Relaxed structures from a DFT study of interstitial O at the threading edge (a-type) dislocation in AlN (P63mc)

They can include metastable forms and reference structures, such as a clean host or a free molecule. Learned potentials proposed many of the starting structures, and made any amorphous part.

The defect in the dipole's cell (Al340N340O, charge -2), relaxed in r2SCAN:
681
Lattice="26.4386 0 -0.0002 1.6211 26.9622 -0.0001 0 0 9.9566" pbc="T T T"
Al 19.919 21.913 0.003
N 9.002 9.052 1.822
N 22.24 16.164 1.805
N 25.133 16.333 1.85
N 23.638 18.898 1.828
N 21.064 19.183 1.848
N 18.071 19.392 1.846
N 19.934 21.997 1.848
N 22.165 0.127 1.892
N 18.891 0.185 1.893
N 25.471 0.233 1.893
N 2.36 0.409 1.893
N 15.55 0.396 1.893
N 5.675 0.587 1.895
N 12.238 0.585 1.895
N 8.958 0.67 1.897
N 20.554 2.807 1.89
N 23.786 2.807 1.891
N 0.621 2.911 1.893
N 17.305 2.902 1.894
N 3.937 3.085 1.895
N 13.993 3.095 1.896
N 7.294 3.298 1.898
N 10.64 3.309 1.899
N 19.001 5.511 1.89
N 22.178 5.461 1.888
N 25.363 5.495 1.89
N 2.15 5.618 1.895
N 15.793 5.643 1.897
N 5.444 5.837 1.904
N 12.503 5.873 1.906
N 8.984 6.244 1.932
N 20.664 8.175 1.88
N 23.727 8.157 1.88
N 26.784 8.24 1.881
N 17.625 8.286 1.881
N 3.35 8.426 1.88
N 14.643 8.479 1.88
N 6.232 8.718 1.858
N 11.777 8.764 1.856
N 22.208 10.859 1.868
N 25.198 10.897 1.87
N 19.23 10.954 1.871
N 1.709 11.075 1.876
N 16.298 11.158 1.876
N 4.612 11.336 1.873
N 13.396 11.388 1.87
N 7.504 11.6 1.859
N 10.497 11.617 1.858
N 23.702 13.544 1.852
N 20.743 13.597 1.854
N 26.627 13.721 1.867
N 17.843 13.846 1.871
N 3.087 13.985 1.874
N 14.926 14.054 1.871
N 6.01 14.21 1.871
N 11.996 14.239 1.87
N 9.001 14.295 1.87
N 19.388 16.528 1.866
N 1.566 16.641 1.871
N 16.456 16.731 1.865
N 4.502 16.851 1.875
N 13.504 16.893 1.872
N 7.492 16.963 1.876
N 10.507 16.976 1.875
N 26.407 19.285 1.857
N 2.912 19.488 1.875
N 15.08 19.546 1.874
N 5.93 19.612 1.879
N 12.045 19.643 1.879
N 8.986 19.665 1.88
N 24.141 21.762 1.91
N 27.439 22.03 1.897
N 4.205 22.199 1.888
N 16.805 22.154 1.886
N 7.38 22.302 1.887
N 10.533 22.329 1.886
N 13.674 22.276 1.885
N 22.132 24.386 1.888
N 25.519 24.501 1.892
N 2.423 24.707 1.891
N 18.701 24.68 1.883
N 5.707 24.872 1.891
N 15.411 24.851 1.889
N 8.95 24.967 1.891
N 12.172 24.961 1.891
Al 22.242 17.888 2.419
Al 19.511 18.382 2.431
Al 22.706 20.437 2.371
Al 18.39 21.18 2.404
Al 23.857 23.556 2.449
Al 20.328 23.664 2.416
Al 22.164 1.931 2.468
Al 18.916 1.987 2.469
Al 25.438 2.025 2.471
Al 2.309 2.196 2.474
Al 15.613 2.179 2.472
Al 5.645 2.384 2.474
Al 12.287 2.383 2.474
Al 8.969 2.479 2.474
Al 20.578 4.602 2.473
Al 23.774 4.602 2.473
Al 0.56 4.7 2.476
Al 17.372 4.697 2.475
Al 3.834 4.868 2.48
Al 14.108 4.88 2.479
Al 7.188 5.081 2.502
Al 10.749 5.099 2.498
Al 19.109 7.308 2.477
Al 22.19 7.256 2.476
Al 25.28 7.289 2.478
Al 1.914 7.407 2.482
Al 16.061 7.436 2.481
Al 4.92 7.6 2.485
Al 13.079 7.635 2.484
Al 7.758 7.908 2.489
Al 10.269 7.941 2.495
Al 23.712 9.949 2.474
Al 20.693 9.969 2.473
Al 26.722 10.034 2.477
Al 17.705 10.086 2.476
Al 3.243 10.224 2.479
Al 14.769 10.284 2.476
Al 6.145 10.496 2.475
Al 11.872 10.537 2.475
Al 9.006 10.75 2.474
Al 22.209 12.643 2.465
Al 19.233 12.747 2.469
Al 25.203 12.68 2.47
Al 1.706 12.871 2.475
Al 16.324 12.968 2.471
Al 4.612 13.127 2.476
Al 13.41 13.18 2.474
Al 7.524 13.352 2.479
Al 10.489 13.368 2.478
Al 23.716 15.311 2.454
Al 20.73 15.377 2.455
Al 26.64 15.509 2.469
Al 17.865 15.664 2.464
Al 3.089 15.783 2.474
Al 14.942 15.854 2.469
Al 6.022 15.986 2.478
Al 11.991 16.016 2.476
Al 9.004 16.066 2.478
Al 25.106 18.109 2.453
Al 1.491 18.443 2.468
Al 16.551 18.536 2.458
Al 4.448 18.638 2.475
Al 7.47 18.745 2.476
Al 13.548 18.682 2.471
Al 10.515 18.758 2.475
Al 25.886 21.021 2.455
Al 2.649 21.259 2.47
Al 15.225 21.333 2.465
Al 5.818 21.394 2.472
Al 12.098 21.429 2.471
Al 8.965 21.45 2.473
Al 27.239 23.802 2.465
Al 17.024 23.924 2.454
Al 4.1 23.98 2.468
Al 7.348 24.089 2.471
Al 10.561 24.117 2.471
Al 13.773 24.062 2.467
Al 22.137 26.214 2.457
Al 25.455 26.298 2.465
Al 18.797 26.441 2.461
Al 2.351 26.488 2.47
Al 15.483 26.636 2.468
Al 5.67 26.66 2.471
Al 8.952 26.763 2.471
Al 12.206 26.755 2.47
N 7.724 7.825 4.343
N 10.297 7.843 4.345
N 9.007 10.72 4.331
N 20.711 15.334 4.333
N 23.731 15.275 4.33
N 22.24 17.826 4.275
N 25.105 18.088 4.32
N 19.483 18.33 4.325
N 22.68 20.52 4.307
N 18.351 21.158 4.323
N 20.35 23.764 4.343
N 18.913 2.02 4.381
N 22.168 1.961 4.381
N 25.443 2.054 4.381
N 2.313 2.227 4.383
N 15.609 2.213 4.383
N 5.651 2.413 4.388
N 12.28 2.412 4.389
N 8.969 2.503 4.389
N 20.58 4.618 4.378
N 23.776 4.619 4.378
N 0.559 4.72 4.38
N 17.373 4.715 4.38
N 3.832 4.891 4.385
N 14.111 4.902 4.386
N 7.208 5.117 4.392
N 10.734 5.13 4.394
N 19.114 7.304 4.369
N 22.191 7.256 4.369
N 25.278 7.289 4.37
N 1.903 7.401 4.369
N 16.075 7.425 4.369
N 4.891 7.577 4.363
N 13.11 7.608 4.364
N 23.716 9.937 4.362
N 20.69 9.954 4.362
N 26.73 10.018 4.364
N 17.698 10.065 4.364
N 3.251 10.203 4.366
N 14.763 10.259 4.365
N 6.151 10.467 4.357
N 11.868 10.505 4.355
N 22.208 12.62 4.35
N 19.216 12.717 4.354
N 25.219 12.656 4.354
N 1.725 12.848 4.363
N 16.308 12.94 4.362
N 4.63 13.103 4.363
N 13.394 13.154 4.361
N 7.535 13.33 4.354
N 10.481 13.346 4.353
N 26.657 15.487 4.353
N 17.848 15.631 4.354
N 3.106 15.759 4.363
N 14.925 15.829 4.36
N 6.033 15.969 4.363
N 11.98 15.998 4.361
N 9.004 16.052 4.362
N 1.492 18.42 4.361
N 16.538 18.513 4.357
N 4.451 18.626 4.368
N 7.47 18.739 4.369
N 13.539 18.669 4.365
N 10.51 18.752 4.368
N 25.869 21.027 4.376
N 2.642 21.264 4.38
N 15.221 21.332 4.37
N 5.815 21.401 4.377
N 12.095 21.432 4.374
N 8.963 21.456 4.376
N 23.847 23.601 4.375
N 27.236 23.83 4.379
N 4.101 24.003 4.38
N 17.022 23.952 4.377
N 7.349 24.107 4.38
N 10.56 24.133 4.379
N 13.769 24.079 4.378
N 22.137 26.261 4.383
N 25.459 26.333 4.382
N 2.356 26.521 4.381
N 18.794 26.49 4.378
N 5.674 26.69 4.383
N 15.476 26.667 4.383
N 8.954 26.786 4.383
N 12.202 26.779 4.383
Al 5.432 5.845 4.941
Al 12.523 5.877 4.939
Al 8.996 6.298 4.861
Al 9.004 8.994 4.944
Al 22.235 16.159 4.947
Al 19.391 16.524 4.94
Al 23.57 18.91 4.902
Al 21.084 19.094 4.947
Al 24.048 21.75 4.918
Al 22.119 24.411 4.95
Al 22.16 0.143 4.954
Al 18.887 0.204 4.954
Al 25.465 0.251 4.957
Al 2.355 0.433 4.96
Al 15.557 0.412 4.96
Al 5.676 0.607 4.96
Al 12.245 0.599 4.959
Al 8.963 0.684 4.959
Al 20.553 2.819 4.958
Al 23.785 2.822 4.958
Al 0.617 2.931 4.959
Al 17.305 2.918 4.957
Al 3.935 3.108 4.958
Al 13.999 3.112 4.958
Al 7.296 3.322 4.952
Al 10.645 3.328 4.952
Al 19.006 5.518 4.958
Al 22.178 5.469 4.959
Al 25.359 5.505 4.959
Al 2.139 5.629 4.956
Al 15.806 5.65 4.955
Al 20.665 8.174 4.962
Al 23.726 8.158 4.962
Al 26.78 8.238 4.964
Al 17.63 8.28 4.963
Al 3.343 8.415 4.965
Al 14.653 8.464 4.964
Al 6.235 8.686 4.957
Al 11.775 8.726 4.957
Al 19.223 10.946 4.961
Al 22.206 10.855 4.961
Al 25.202 10.891 4.964
Al 1.717 11.065 4.965
Al 16.293 11.145 4.961
Al 4.624 11.317 4.964
Al 13.388 11.368 4.963
Al 7.517 11.573 4.963
Al 10.49 11.59 4.963
Al 23.705 13.538 4.958
Al 20.734 13.59 4.956
Al 26.633 13.715 4.961
Al 17.836 13.837 4.954
Al 3.099 13.969 4.963
Al 14.918 14.039 4.961
Al 6.023 14.193 4.966
Al 11.988 14.223 4.964
Al 9.004 14.282 4.965
Al 25.121 16.339 4.952
Al 1.566 16.627 4.961
Al 16.46 16.72 4.957
Al 4.504 16.837 4.967
Al 13.505 16.881 4.964
Al 7.494 16.954 4.967
Al 10.508 16.968 4.966
Al 26.357 19.264 4.967
Al 18.107 19.382 4.96
Al 2.885 19.475 4.968
Al 15.1 19.536 4.962
Al 5.92 19.608 4.968
Al 12.054 19.638 4.965
Al 8.987 19.663 4.967
Al 27.392 22.03 4.955
Al 16.845 22.146 4.96
Al 19.831 22.093 4.985
Al 4.186 22.206 4.963
Al 7.376 22.309 4.964
Al 10.541 22.333 4.964
Al 13.696 22.276 4.962
Al 25.493 24.511 4.954
Al 2.406 24.722 4.959
Al 18.717 24.697 4.968
Al 5.702 24.889 4.961
Al 15.429 24.858 4.959
Al 8.953 24.98 4.961
Al 12.182 24.969 4.96
N 23.63 18.921 6.75
N 19.874 22.039 6.746
N 6.232 8.718 6.836
N 11.777 8.764 6.835
N 9.002 9.052 6.8
N 22.208 10.86 6.847
N 25.198 10.898 6.849
N 19.23 10.955 6.849
N 13.396 11.388 6.849
N 7.503 11.6 6.837
N 10.497 11.617 6.836
N 23.702 13.548 6.833
N 20.744 13.601 6.833
N 26.625 13.724 6.844
N 17.843 13.846 6.845
N 14.925 14.054 6.85
N 6.009 14.21 6.85
N 11.995 14.239 6.848
N 9.001 14.295 6.848
N 22.241 16.174 6.802
N 25.129 16.344 6.824
N 19.382 16.53 6.828
N 1.566 16.642 6.85
N 16.454 16.731 6.845
N 21.038 19.155 6.779
N 26.4 19.288 6.848
N 18.071 19.394 6.838
N 15.08 19.545 6.849
N 24.117 21.774 6.818
N 16.817 22.144 6.847
N 22.163 0.126 6.871
N 18.89 0.186 6.872
N 25.471 0.232 6.87
N 2.359 0.409 6.87
N 15.55 0.397 6.871
N 5.675 0.587 6.873
N 12.238 0.585 6.873
N 8.958 0.67 6.875
N 20.554 2.807 6.869
N 23.785 2.807 6.87
N 0.621 2.911 6.871
N 17.304 2.902 6.872
N 3.937 3.084 6.873
N 13.993 3.095 6.874
N 7.294 3.297 6.876
N 10.641 3.309 6.878
N 19.001 5.512 6.868
N 22.178 5.461 6.866
N 25.363 5.495 6.868
N 2.15 5.618 6.874
N 15.793 5.643 6.875
N 5.444 5.837 6.882
N 12.503 5.873 6.884
N 8.984 6.243 6.91
N 20.664 8.175 6.858
N 23.727 8.158 6.858
N 26.783 8.24 6.86
N 17.625 8.286 6.859
N 3.35 8.427 6.858
N 14.643 8.479 6.858
N 1.709 11.077 6.853
N 16.298 11.158 6.853
N 4.612 11.336 6.851
N 3.087 13.986 6.853
N 4.501 16.851 6.853
N 13.504 16.893 6.85
N 7.491 16.963 6.854
N 10.507 16.976 6.853
N 2.907 19.486 6.853
N 5.928 19.612 6.857
N 12.045 19.642 6.856
N 8.986 19.665 6.858
N 27.427 22.028 6.852
N 4.202 22.198 6.861
N 7.379 22.301 6.863
N 10.534 22.328 6.863
N 13.677 22.275 6.859
N 22.128 24.384 6.876
N 25.516 24.499 6.87
N 2.421 24.705 6.867
N 18.701 24.685 6.87
N 15.412 24.849 6.865
N 5.706 24.871 6.868
N 8.95 24.967 6.869
N 12.172 24.96 6.868
Al 22.164 1.931 7.448
Al 18.916 1.988 7.449
Al 25.438 2.025 7.449
Al 22.208 12.646 7.444
Al 19.233 12.749 7.447
Al 25.202 12.683 7.449
Al 16.324 12.968 7.448
Al 23.718 15.316 7.438
Al 20.724 15.384 7.434
Al 26.636 15.514 7.446
Al 17.865 15.663 7.44
Al 14.941 15.854 7.45
Al 22.236 17.919 7.393
Al 25.083 18.123 7.439
Al 19.504 18.376 7.444
Al 16.545 18.535 7.445
Al 25.879 21.032 7.442
Al 2.643 21.261 7.44
Al 15.229 21.334 7.443
Al 5.816 21.394 7.447
Al 12.099 21.429 7.448
Al 8.965 21.451 7.449
Al 23.864 23.547 7.436
Al 20.33 23.655 7.44
Al 27.24 23.798 7.44
Al 17.021 23.916 7.436
Al 4.099 23.979 7.445
Al 7.348 24.088 7.448
Al 10.561 24.117 7.448
Al 13.773 24.06 7.445
Al 22.135 26.213 7.442
Al 25.455 26.297 7.441
Al 2.351 26.487 7.446
Al 15.483 26.634 7.446
Al 5.67 26.66 7.448
Al 8.952 26.763 7.449
Al 12.206 26.755 7.448
Al 2.309 2.195 7.451
Al 15.613 2.18 7.452
Al 5.645 2.384 7.452
Al 12.287 2.382 7.452
Al 8.969 2.479 7.452
Al 20.578 4.602 7.452
Al 23.774 4.602 7.452
Al 0.56 4.7 7.454
Al 17.372 4.697 7.453
Al 3.834 4.868 7.458
Al 14.108 4.88 7.458
Al 7.188 5.081 7.48
Al 10.749 5.098 7.476
Al 19.11 7.308 7.455
Al 22.19 7.256 7.454
Al 25.28 7.289 7.456
Al 1.914 7.407 7.46
Al 16.061 7.436 7.459
Al 4.92 7.6 7.463
Al 13.079 7.635 7.462
Al 7.758 7.908 7.468
Al 10.268 7.941 7.474
Al 23.712 9.95 7.452
Al 20.693 9.97 7.452
Al 26.721 10.034 7.456
Al 17.705 10.087 7.454
Al 3.242 10.224 7.457
Al 14.769 10.284 7.454
Al 6.144 10.496 7.454
Al 11.872 10.537 7.453
Al 9.006 10.75 7.453
Al 1.705 12.873 7.452
Al 4.611 13.127 7.454
Al 13.41 13.18 7.452
Al 7.524 13.352 7.457
Al 10.488 13.368 7.457
Al 3.088 15.784 7.454
Al 6.021 15.986 7.457
Al 11.991 16.016 7.455
Al 9.004 16.066 7.457
Al 1.487 18.443 7.453
Al 4.446 18.638 7.454
Al 7.47 18.745 7.454
Al 13.547 18.682 7.45
Al 10.514 18.759 7.453
Al 22.811 20.461 7.524
Al 18.398 21.172 7.455
Al 18.796 26.444 7.452
O 20.775 20.685 9.164
N 19.114 7.303 9.348
N 22.191 7.255 9.348
N 25.278 7.289 9.348
N 1.903 7.401 9.347
N 16.075 7.424 9.347
N 4.891 7.578 9.341
N 13.11 7.606 9.342
N 7.724 7.825 9.322
N 10.296 7.843 9.323
N 23.715 9.937 9.34
N 20.691 9.953 9.34
N 26.729 10.019 9.342
N 17.697 10.063 9.342
N 3.252 10.202 9.344
N 14.761 10.256 9.343
N 6.151 10.467 9.335
N 11.867 10.504 9.333
N 9.007 10.72 9.309
N 22.207 12.621 9.328
N 19.216 12.715 9.332
N 25.215 12.661 9.333
N 1.727 12.844 9.34
N 16.301 12.93 9.34
N 4.63 13.102 9.342
N 13.392 13.152 9.34
N 7.534 13.329 9.332
N 10.48 13.345 9.332
N 20.705 15.336 9.31
N 23.721 15.29 9.31
N 26.666 15.474 9.33
N 17.825 15.602 9.332
N 3.109 15.758 9.342
N 14.916 15.824 9.339
N 6.034 15.968 9.341
N 11.976 15.997 9.34
N 9.003 16.052 9.34
N 22.202 17.897 9.262
N 25.134 18.056 9.307
N 19.395 18.238 9.326
N 1.511 18.418 9.339
N 16.497 18.505 9.334
N 4.459 18.625 9.346
N 7.472 18.738 9.347
N 13.524 18.668 9.344
N 10.505 18.751 9.346
N 23.276 20.498 9.271
N 18.204 21.186 9.343
N 15.173 21.339 9.348
N 18.913 2.015 9.361
N 22.167 1.959 9.36
N 25.445 2.059 9.359
N 2.315 2.231 9.361
N 15.609 2.21 9.362
N 5.651 2.415 9.366
N 12.279 2.414 9.367
N 8.968 2.505 9.367
N 20.58 4.617 9.356
N 23.776 4.619 9.356
N 0.56 4.721 9.358
N 17.374 4.713 9.359
N 3.832 4.893 9.363
N 14.111 4.9 9.364
N 7.208 5.118 9.37
N 10.734 5.13 9.372
N 26.036 21.07 9.356
N 2.689 21.271 9.353
N 5.828 21.402 9.354
N 12.081 21.434 9.351
N 8.962 21.457 9.353
N 23.901 23.608 9.366
N 20.337 23.726 9.353
N 27.265 23.849 9.359
N 4.111 24.008 9.358
N 16.996 23.965 9.355
N 7.351 24.109 9.358
N 10.557 24.135 9.357
N 13.76 24.085 9.357
N 22.139 26.25 9.362
N 25.468 26.346 9.358
N 2.363 26.532 9.358
N 18.794 26.477 9.362
N 5.677 26.693 9.361
N 15.471 26.673 9.36
N 8.954 26.788 9.361
N 12.2 26.782 9.361
Al 8.996 6.298 9.839
Al 22.16 0.139 9.93
Al 18.886 0.193 9.931
Al 25.47 0.259 9.935
Al 2.36 0.439 9.938
Al 15.559 0.404 9.937
Al 5.677 0.609 9.938
Al 12.243 0.602 9.937
Al 8.962 0.686 9.937
Al 20.552 2.817 9.936
Al 23.784 2.822 9.936
Al 0.619 2.934 9.937
Al 17.306 2.915 9.935
Al 3.936 3.11 9.936
Al 13.999 3.11 9.936
Al 7.296 3.323 9.931
Al 10.644 3.329 9.931
Al 19.006 5.517 9.937
Al 22.178 5.469 9.937
Al 25.358 5.506 9.937
Al 2.14 5.63 9.934
Al 15.806 5.648 9.933
Al 5.433 5.845 9.919
Al 12.523 5.876 9.917
Al 20.665 8.174 9.94
Al 23.725 8.158 9.94
Al 26.779 8.238 9.942
Al 17.63 8.278 9.941
Al 3.343 8.415 9.944
Al 14.652 8.462 9.942
Al 6.235 8.687 9.935
Al 11.775 8.726 9.935
Al 9.004 8.994 9.922
Al 19.223 10.944 9.939
Al 22.206 10.856 9.939
Al 25.2 10.894 9.941
Al 1.717 11.062 9.943
Al 16.29 11.139 9.94
Al 4.623 11.317 9.942
Al 13.387 11.367 9.941
Al 7.517 11.573 9.941
Al 10.49 11.59 9.941
Al 23.699 13.548 9.935
Al 20.734 13.593 9.933
Al 26.636 13.708 9.94
Al 17.828 13.822 9.934
Al 3.099 13.968 9.941
Al 14.916 14.036 9.938
Al 6.023 14.192 9.944
Al 11.987 14.222 9.942
Al 9.004 14.282 9.943
Al 22.22 16.2 9.903
Al 25.133 16.323 9.932
Al 19.36 16.49 9.927
Al 1.567 16.627 9.937
Al 16.453 16.717 9.931
Al 4.505 16.837 9.944
Al 13.501 16.882 9.941
Al 7.494 16.954 9.945
Al 10.506 16.968 9.944
Al 23.606 18.887 9.921
Al 20.949 19.15 9.905
Al 26.376 19.278 9.925
Al 18.07 19.39 9.911
Al 2.898 19.479 9.944
Al 15.081 19.543 9.938
Al 5.925 19.609 9.946
Al 12.046 19.64 9.943
Al 8.986 19.664 9.945
Al 24.275 21.777 9.947
Al 27.479 22.054 9.947
Al 4.211 22.212 9.943
Al 16.788 22.164 9.945
Al 7.381 22.311 9.943
Al 10.535 22.335 9.942
Al 13.673 22.282 9.942
Al 22.117 24.383 9.92
Al 25.517 24.532 9.93
Al 2.421 24.738 9.938
Al 18.726 24.656 9.932
Al 5.707 24.894 9.94
Al 15.421 24.867 9.937
Al 8.953 24.983 9.94
Al 12.177 24.974 9.939
